Calculated properties

* tetragonal Sr2TiNbO6 (strontium titanium niobium oxide) [P4/mmm], Pb_{Ti}, substitution level 1/4: DFT (r2SCAN) (remark: doubtful: the cell's symmetry or starting geometry may have kept it from a lower structure) energy of substitution 8.63 eV
* trigonal PdTeSe [P3m1], Cl_{Se}, substitution level 1/9: rSCAN (remark: doubtful: it includes the strain energy of another functional's geometry) energy of substitution -0.32 eV
* rhombohedral ordered Sn0.3Si0.7 [R3m], Ga_{Sn} (site 2 of 3), substitution level 1/12: rSCAN (remark: doubtful: it includes the strain energy of another functional's geometry) energy of substitution -0.25 eV
* Co3NiSi8 [I4/mmm], Cu substituting for Ni, 1 in 4: SevenNet-0 (machine-learned potential) energy of substitution 1.33 eV
* cubic SiC2N4 [Pn-3m], B_{C}, substitution level 1/8: MACE-MPA-0 (machine-learned potential) energy of substitution -0.33 eV
* NaBiF4 [R-3m], Cd substituting for Bi, 1 in 4: DFT (LDA) energy of substitution 2.48 eV
* monoclinic MgCd4ZnTe6 (magnesium cadmium zinc telluride) [Cm], Al_{Cd} (site 4 of 4), substitution level 1/12: DFT (r2SCAN) (remark: doubtful: it includes the strain energy of another functional's geometry) energy of substitution 1.18 eV
* Na2MoO4 [I41/amd], Li substituting for Na, 1 in 8: DFT-PBEsol energy of substitution -0.13 eV
* MnP-type NiSi, Ga_{Si}, substitution level 1/16: DFT (LDA) (remark: doubtful: it includes the strain energy of another functional's geometry) energy of substitution 0.34 eV
* SnSe2 [I41/amd], Bi substituting for Sn, 1 in 8: MACE-MPA-0 (machine-learned potential) energy of substitution 0.49 eV
* Ca3PbF8 [Pm-3m], Cl substituting for F, 1 in 16: DFT-PBE energy of substitution 3.16 eV
* orthorhombic ordered Si0.5Ge0.5 [Imm2], As_{Ge}, in-plane biaxial strain of -1%, (001)-oriented ({100} in the tetragonal setting), 1 of 16 sites doped: DFT-PBEsol energy of substitution 0.32 eV
* GeSi5N8 [R-3m], Sb substituting for Si (4-fold site), 1 in 20: PW91 (remark: doubtful: it includes the strain energy of another functional's geometry) energy of substitution 6.07 eV
* rhombohedral HgSe (mercury selenide) [R3m], As_{Se}, -1.2% biaxial strain in the (111) plane, 1/16 doping: DFT (LDA) energy of substitution 0.96 eV
* trigonal ordered InSb0.75As0.25 [P3m1], Ru_{In} (site 4 of 4), substitution level 1/16: DFT-PBEsol energy of substitution 1.89 eV
* TiTaCN [R3m], Se substituting for C, 1 in 7: DFT-PBEsol energy of substitution 3.19 eV
* hexagonal CaNi4PbSi2 (calcium nickel lead silicide) [P-6m2], Pt_{Ni} (7-fold site), substitution level 1/16: DFT-PBE (remark: doubtful: it includes the strain energy of another functional's geometry) energy of substitution -0.48 eV
* trigonal In2Ga3AlN6 (indium gallium aluminum nitride) [P3m1], Pb_{In} (site 2 of 2), substitution level 1/8: DFT-PBE (remark: doubtful: it includes the strain energy of another functional's geometry) energy of substitution 2.20 eV
* G-phase Ti6Ni16Ge7, Hf_{Ti}, substitution level 1/6: DFT (r2SCAN) (remark: doubtful: it includes the strain energy of another functional's geometry) energy of substitution -0.41 eV
* kesterite-type Cu2ZnGeTe4, Li_{Zn}, substitution level 1/5: PET-OMAD-S (machine-learned potential) energy of substitution -0.61 eV
* rhombohedral ordered Hf0.75Ti0.25C [R-3m], P_{C} (next to 3 Hf and 3 Ti), substitution level 1/16: DFT-PBEsol (remark: doubtful: it includes the strain energy of another functional's geometry) energy of substitution 0.20 eV
* Bi3SbSeTe5 [P1], Ge substituting for Sb, 1 in 4: rVV10 energy of substitution 0.36 eV
* trigonal Ga2AlN2As [P3m1], Cd_{Al}, substitution level 1/4: PET-MAD-S 1.6 (machine-learned potential) energy of substitution 2.38 eV
* monoclinic SnGe3Si2N8 [Pm], Sb_{Si} (site 1 of 2), substitution level 1/4: rSCAN (remark: doubtful: it includes the strain energy of another functional's geometry) energy of substitution 5.24 eV
* tetragonal ordered Sc0.8In0.2N [I4/m], Ti_{Sc}, substitution level 1/12: PET-OMat-S (machine-learned potential) energy of substitution 0.74 eV
* NiCo2S4 [I41/amd], Pt substituting for Ni, 1 in 4: DFT-PBEsol energy of substitution 0.66 eV
* rhombohedral Li2NbBiO6 (lithium niobium bismuth oxide) [R3], Pb_{Li} (site 1 of 2), substitution level 1/14: DFT (r2SCAN) energy of substitution 1.38 eV
* Cu3Au-type Pt3In, Ag_{In}, substitution level 1/8: MACE-MPA-0 (machine-learned potential) energy of substitution 1.77 eV
* VSe2 [P-3m1], As substituting for Se, 1 in 18: PET-OMat-S (machine-learned potential) (remark: doubtful: it includes the strain energy of another functional's geometry) energy of substitution 1.12 eV
* monoclinic SnGe2Si3N8 [Pm], Al_{Ge} (site 1 of 2), substitution level 1/4: PBEsol+D3(BJ) (remark: doubtful: it includes the strain energy of another functional's geometry) energy of substitution -0.92 eV
* Ge3Si3N8 [P-6], C substituting for N (next to 3 Ge), 1 in 16: SevenNet-0+D3(BJ) (machine-learned potential) energy of substitution 2.84 eV
* MnS [R-3m], Cd substituting for Mn, 1 in 14: PET-OMat-S (machine-learned potential) energy of substitution 0.76 eV